Calculated properties

r2SCAN gives In2STe3Zn (P1) a refractive index n for polarisation along θ = 51° from z, φ = −135° from x of 2.743, a refractive index n for polarisation along θ = 49° from z, φ = 0° from x of 2.881 and a refractive index n for polarisation along θ = 66° from z, φ = 113° from x of 2.900.